We ran r2SCAN on a •C≡Si3 center with F added close to the SiO2/4H-SiC{0001} interface of model 3 (distance from interface 2 0.9 Å, within 4H-SiC, (000-1) C-face in contact with SiO2) (remark: one site in one model; shallow levels aren't counted; a lower structure may be missing; a nearby site is lower; a lower state of another sort isn't counted; includes a wider rearrangement of the stack) and found that its stable charge state q at EF = EV (4H-SiC) is 0.00 e and its stable charge state for EF at the 4H-SiC conduction band minimum is -2 e.